According to WC, Pd3CdMgSi (space group R3m, rhombohedral) (remark: doubtful: the cell and its end members may not have kept one structure) has a formation energy referenced to the R-3m phases of Mg2Pd3Si and Cd2Pd3Si of -14.31 meV per atom.

According to SCAN, NiRuNbW (space group Pmmm, orthorhombic) has an enthalpy of formation of -0.05 eV/atom.

At the HSE06 level, Ag5Hf (space group P-62m, hexagonal) shows a calculated bandgap energy of 0.00 eV.

At the DD-RSH-CAM level, SnInBaH (space group P3m1, trigonal) shows a calculated bandgap energy of 0.64 eV.